According to PBE0-D3(BJ), the gas-phase reaction [V(SH)4]2 → 2 V(SH)4 (remark: not checked against measurements; a ground state's spin is unsure) has a dissociation enthalpy at 298 K of 96.4 kJ/mol and a reaction entropy at 298 K and 1 bar of 213 J/(mol K).

At the r²SCAN level, P_Al substitution at the Σ5 (210)[001] STGB in Cu3Au-type Al3Sc (0.89 solute atoms per nm²) shows a shortest P-Al distance of 2.51 Å, a shortest P-Sc distance of 2.77 Å and an expansion normal to the boundary, relative to the clean one of -0.05 Å.

According to ωB97X-D3(BJ), gaseous InH2(AsH3)⁻ (singlet, anion of: (arsine)dihydridoindium) has a zero-point energy of 0.873 eV, a lowest harmonic wavenumber of 65 cm-1 and a highest harmonic wavenumber of 2262 cm-1.

According to transition-state theory on r2SCAN+rVV10, TaCl5 adsorbed on NH2/NH-terminated amorphous Si3N4 (4.3 NH2/nm², 4.3 NH/nm²) (1.16 nm² cell) (remark: not checked against measurements; includes a surface proton's move; one patch of a glass that a learned potential made; the slab has a lower form) has a Arrhenius activation energy of molecular desorption (250 °C) of 1.91 eV, a log10 of the prefactor of molecular desorption in s⁻¹ (250 °C) of 18.4, a log10 of the rate constant of molecular desorption in s⁻¹ (150 °C) of -4.3, a log10 of the rate constant of molecular desorption in s⁻¹ (250 °C) of 0.0, a log10 of the rate constant of molecular desorption in s⁻¹ (350 °C) of 3.0 and a log10 of the rate constant of molecular desorption in s⁻¹ (450 °C) of 5.1.

At the transition-state theory on r2SCAN+rVV10 level, the reaction [C5H8O2]H* + RuO4 → [C5H8O2]ORuO2(OH)* at a full inhibitor layer of pivalic acid (bound by tBuCOOH + OH* → C5H9O2* + H2O; 2.8 per nm²) on amorphous SiO2 with 4.1 OH/nm² (1.45 nm² cell, gas at 10 Pa) (remark: not checked against measurements; one patch of a glass that a learned potential made; the slab has a lower form; with estimated vibrations) shows a log10 of the net rate per site in s⁻¹, ignoring competing reactions (150 °C) of -9.5, a log10 of the net rate per site in s⁻¹, ignoring competing reactions (250 °C) of -7.5 and a log10 of the net rate per site in s⁻¹, ignoring competing reactions (350 °C) of -6.2.

At the B2GP-PLYP-D3(BJ)//ωB97X-D3(BJ) level, the gas-phase dissociation Mo(MeCp)(CO)2(NO) → Mo(MeCp)(CO)(NO) + CO (remark: not checked against measurements) shows a bond dissociation energy at 0 K of 2.29 eV.

According to ωB97X-D3(BJ), gaseous GeCl2(thf)⁺ (doublet, cation of: dichloro(tetrahydrofuran)germanium) has a zero-point energy of 3.345 eV.

At the ωB97M-V/SMD//B3LYP-D4 level, the aqueous cleavage of the Si-O bond of Si(CH3)-O at a corner of the cage Si4O6, whose other corners bear H (a cluster model of a low-k organosilicate) by OH⁻ (3 further explicit waters, etchant at 1 mol/L, an alternative to the lowest path found, direct path with no adduct) (remark: this method missed its lab check) shows a Gibbs energy barrier at 25 °C (largest rise from the reactants or any minimum reached first) of 66.3 kJ/mol.

According to r2SCAN on r2SCAN+rVV10 geometries, a C atom (bonded to 2 O and C) of intact adsorbed EtCOOH on Ru(0001) with a quarter monolayer of atomic oxygen adsorbed at hcp hollows in a (2×2) arrangement (coverage 0.99 per nm²) has a Bader charge of C (ground state) of 1.56 e, a Bader charge of C (with the core hole, counting its charge) of 0.36 e and an adsorbate's gain of Bader electrons with the core hole (which overstates the charge transfer) of 0.86.

At the r2SCAN+rVV10 level, the etch step *Al + *Cl → AlCl(g) (the Al is an adatom, and takes Cl from the terrace) on Al(111) with 0.9 Cl/nm² on the terrace (1.10 nm² cell) (remark: not checked against measurements) shows a reaction energy (to the separated products) of 1.21 eV, a reaction energy (to the adsorbed products, before desorption) of -0.06 eV, a desorption energy of the gaseous product of 1.28 eV, a reaction energy (to the adsorbed product in its lowest form found) of -0.53 eV and a desorption energy of the gaseous product (from its lowest adsorbed form found) of 1.74 eV.

At the LDA on r2SCAN+rVV10 geometries level, a shorted capacitor of tetragonal (P4mm) PbTiO3 (001) between TiN(001) electrodes (16 cation planes thick, ending in TiO2 below and PbO above, rock-salt TiN strained to fit the film, abrupt single-domain model, polarized away from the top interface) (remark: not checked against measurements; the electrode is strained by up to 8.1%; sensitive to the k-mesh; carriers spilled into the film in r2SCAN+rVV10, so barriers and fields reflect a pinned band edge, not the interface) shows an out-of-plane electric field in the film (negative if it opposes the polarization) of -0.8 MV/cm.

At the HSE06+rVV10 on r2SCAN+rVV10 geometries level, a lone antimony (Sb) atom on free-standing monolayer h-BN with a six-atom vacancy (one ring) singly H-terminated at each of 6 rim atoms (remark: the same calculation in r2SCAN+rVV10 missed its lab check) shows an energy relative to the free atom (at the transition state for passing through) of 1.65 eV and an energy relative to an adatom on the pristine sheet (at the transition state for passing through) of 1.83 eV.

At the r2SCAN with HSE06 band edges level, Ge on Ti's site in tetragonal BaTiO3 [P4mm] (remark: the perfect host is probably unstable at 0 K) shows a highest stable charge of 1 e and a lowest stable charge of 0.00 e.

According to harmonic transition-state theory on r2SCAN+rVV10//rev-vdW-DF2, CH3C(C)O* dissociation into CH3CO* and C* on Ir(111) (remark: the same calculation in rev-vdW-DF2 missed its lab check on barriers) has a log10 of the forward rate constant in s⁻¹ (200 °C) of 6.3, a log10 of the forward rate constant in s⁻¹ (300 °C) of 7.2, a log10 of the forward rate constant in s⁻¹ (400 °C) of 7.8 and a log10 of the backward rate constant in s⁻¹ (300 °C, per site at unit coverages) of 4.6.

At the GGA-PBEsol level, Ni3B [Pnma] (r2SCAN structure, axes c < a < b) shows a ballistic conductance per area (across the (001) plane) of 0.732 ×10¹⁵ S/m², a ballistic conductance per area (across the (100) plane) of 0.540 ×10¹⁵ S/m², a ballistic conductance per area (across the (010) plane) of 0.816 ×10¹⁵ S/m², a ballistic conductance per area (across the (110) plane) of 0.666 ×10¹⁵ S/m², a ballistic conductance per area (across the (101) plane) of 0.682 ×10¹⁵ S/m² and a ballistic conductance per area (across the (011) plane) of 0.779 ×10¹⁵ S/m².

At the CCSD(T)//ωB97X-D3(BJ) level, gaseous BCl2(NHMe) (name: dichloro(methylamino)borane) (remark: not checked against measurements) shows an adiabatic ionization energy of 9.79 eV.

At the HSE06-D3(BJ)//r2SCAN+rVV10 level, the reaction Co* + 2 Cl* + 2 CH3OH(g) → Co vacancy + Co(OCH3)2(g) + 2 HCl(g) at a top Co atom (originally bonded to 5 Cl) on CoCl2 surface with (10-14) orientation (1.49 nm² cell) (remark: r2SCAN+rVV10 missed its lab check on which materials etch) shows an overall reaction energy per atom removed of 4.70 eV.

According to r2SCAN+rVV10, orthorhombic (oIII, Pca2_1) Hf0.5Zr0.5O2 with 1.56% of its oxygen sites left vacant without charge compensation ((001) film at -2% biaxial strain, one quasi-random Hf16Zr16O63 cell) (remark: not checked against measurements) has a mean static permittivity (at fixed strain) of 21.5, a static permittivity normal to the film (at fixed strain) of 23.1, a mean optical permittivity of 5.09, a static permittivity along the long axis a (at fixed strain) of 18.9, a static permittivity along b (at fixed strain) of 22.5 and a static permittivity along the polar axis c (at fixed strain) of 23.1.

At the r2SCAN+rVV10//rev-vdW-DF2 level, the reaction Ti(N(CH3)2)2(C2H5)Cl* → Ti(N(CH3)2)2Cl* + C2H5* on Al-terminated γ-TiAl(110) (remark: the same calculation in rev-vdW-DF2 missed its lab check; the energy of spin polarization is rev-vdW-DF2's; the slab's lower magnetic state isn't used) shows an activation barrier from the adsorbed reactant of 0.73 eV.

According to scalar-relativistic ωB97M-V, an isolated system of one neutral aluminum atom and one neutral platinum atom (lowest electronic state found, relative to the separate atoms) (remark: not checked against measurements; lacks spin-orbit coupling, which matters here) has an interaction energy (1.5 Å apart) of 8.161 eV, an interaction energy (1.6 Å apart) of 3.365 eV, an interaction energy (1.8 Å apart) of -1.672 eV and an interaction energy (2 Å apart) of -3.491 eV.

According to a collision-limit estimate on r2SCAN-D4//PBE0-D3(BJ), the gas-phase reaction Zn(SiH3)Cl → ZnCl + SiH3 (remark: not checked against measurements) has a log10 of an upper bound on the high-pressure rate constant in s⁻¹ (200 °C) of -13.6, a log10 of an upper bound on the high-pressure rate constant in s⁻¹ (300 °C) of -8.1 and a log10 of an upper bound on the high-pressure rate constant in s⁻¹ (400 °C) of -4.3.

According to r2SCAN+rVV10, a substrate-free ZrO2 film 4 cation layers thick, cut parallel to the (111) plane of the non-polar Pbcn crystal (indexed on a 5.0 × 5.6 × 5.2 Å cell, bare) (remark: not checked against measurements) has an energy of the crystal that it was cut from relative to the bulk monoclinic (P21/c) phase of 142.5 meV per cation.

At the r2SCAN+rVV10 level, one HCl molecule in amorphous Si36O75H6 cell representing SiO2 with one OH per six silicon atoms (at one cell's bottleneck, in a ring of 10 Si and 10 O atoms, centred 0.68 Å from the nearest atom of the undisturbed glass, closest contact H to O 1.56 Å) (remark: not checked against measurements; the glass is a bond-switching model; the top is approximate, as no saddle converged) shows a barrier to permeation (highest point of the easiest path through the glass, relative to the free gas) of 1.64 eV, a barrier to diffusion (highest point of the easiest path through the glass, relative to the lowest site) of 2.07 eV and a zero-point correction to the barrier to permeation of 0.07 eV.

At the DLPNO-CCSD(T)/CBS//B3LYP-D4 plus ωB97M-V/SMD solvation level, the reaction of aqueous HF with Ge(SiH3)F2-H (a cluster model of SiGe) that breaks the Ge-H bond (3 further explicit waters, etchant at 1 mol/L, associative path) (remark: this method missed its lab check; ωB97M-V's barriers for Ge and SiGe are far above those from measured etch rates) shows a Gibbs energy barrier at 25 °C (largest rise from the reactants or any minimum reached first) of 134.5 kJ/mol and a log10 of the Eyring rate per bond in s⁻¹ (25 °C, 1 mol/L of etchant) of -10.8.

According to LAK on r2SCAN geometries, a Ga atom (neighbours O at 1.82, 1.85 and 1.86 Å; H at 1.65 Å; nearest metal Ga at 2.98 Å; 1.65 Å from the defect) at an O vacancy holding one H (charge +1; as H on metal; the missing O was bonded to 1 In and 2 Ga; nearest metals Ga at 1.8 Å, In at 1.9 Å, Ga at 2.2 Å, Ga at 3.6 Å and Ga at 3.7 Å) in a-In–Ga–Zn–O with cation ratio In:Ga:Zn = 1:2:1 (remark: such values missed their lab check; a learned potential made the glass; includes a lasting rearrangement of the glass) has a quadrupole coupling C_Q of ⁷¹Ga of -17.4 MHz and a field-gradient asymmetry η of 0.73.

According to r2SCAN with half a core hole, an O atom (of a hydroxyl; neighbours In at 2.08 Å (which has 4 O), In at 2.15 Å (6 O); H at 0.985 Å; 0.98 Å from the defect) at interstitial H (charge +1; as a hydroxyl; nearest metals Ga at 2.4 Å, In at 2.4 Å, In at 2.7 Å, Zn at 2.8 Å and Zn at 3.0 Å) in a-In–Ga–Zn–O with cation ratio In:Ga:Zn = 2:1:2 (1 eV broadening, energy scale calibrated to ZnO's measured peak) (remark: not checked against measurements; a learned potential made the glass) has a peak cross-section of the O K-edge absorption (1st of 3 peaks) of 0.66 Mb, a peak cross-section of the O K-edge absorption (2nd of 3 peaks) of 1.29 Mb and a peak cross-section of the O K-edge absorption (3rd of 3 peaks) of 0.41 Mb.

At the LAK on r2SCAN geometries level, a Zn atom (bonded to 5 O at 1.94 to 2.46 Å) in InGaZnO4 (amorphous, quench rate = 270 K/ps) (defect-free, quenched sample 2) (remark: such values missed their lab check; a learned potential made the glass) shows a quadrupole coupling C_Q of ⁶⁷Zn of -22.2 MHz.

According to r²SCAN, (Ga, La)-codoped w-AlN with Ga on 12.5% and La on 12.5% of cation sites (stress-free, one quasi-random Al36Ga6La6N48 cell, single domain) (remark: the same calculation in r2SCAN+rVV10 missed its lab check) has a piezoelectric constant d33 of 6.4 pm/V, a piezoelectric constant d31 of -2.7 pm/V, a piezoelectric constant d15 of -6.2 pm/V and a piezoelectric constant d33,f of a clamped film (along c) of 4.57 pm/V.

At the r2SCAN-D4//ωB97X-D3(BJ) level, the gas-phase dissociative ionization e⁻ + SiH(NMe2)3 → SiH(NMe2)2⁺ + NMe2 + 2 e⁻ (remark: not checked against measurements) shows a thermochemical threshold energy at 0 K of 9.28 eV.

At the r2SCAN ΔSCF on r2SCAN+rVV10 geometries level, a surface Ti atom (bonded to 8 Si, and to Cl and Hf of the adsorbate; level with the adsorbate-free surface's top heavy atom; one of 2 alike) beside intact adsorbed HfCl4 on pristine C54 TiSi2(001) (coverage 0.64 per nm²) (remark: its lab check passed, but had no case like this; the thin slab distorts; the surface is metastable, as it has a lower form; partly dissociated, with a bond stretched by over 18%) shows a core-level Ti 2p3/2 binding-energy shift (relative to the substrate's own line) of 0.60 eV, an initial-state part of the Ti 2p3/2 shift (relative to the substrate's own line) of 0.91 eV and a final-state (screening) part of the Ti 2p3/2 shift (relative to the substrate's own line) of -0.31 eV.

At the HSE06-D3(BJ)//r2SCAN+rVV10 with a ωB97M-V cluster correction level, the reaction SiH2CH3* + H* → SiH2* + CH4(g) (elimination from an adsorbed fragment; the group's CH3 leaves with the other site's H) at two bonded surface atoms (Ge-SiH2CH3 and Ge-H) on otherwise H-covered Si(110) (1.25 nm² cell) (remark: not checked against measurements; the path's product lies well above the lowest) shows a reverse barrier (from the adsorbed products) of 0.89 eV.

At the r2SCAN + Boltzmann transport with a constant mean free path level, maslovite (BiPtTe) (r2SCAN structure) (remark: not checked against measurements; without dispersion, so weakly bound layers or chains may lie too far apart) shows a transverse orbital magnetoresistance Δρ/ρ (averaged over three axes, with field times mean free path at 100 T nm) of 1.4 %, a transverse orbital magnetoresistance Δρ/ρ (averaged over three axes, with field times mean free path at 1000 T nm) of 46 %, a longitudinal orbital magnetoresistance Δρ/ρ (averaged over three axes, with field times mean free path at 100 T nm) of 0.76 % and a longitudinal orbital magnetoresistance Δρ/ρ (averaged over three axes, with field times mean free path at 1000 T nm) of 29 %.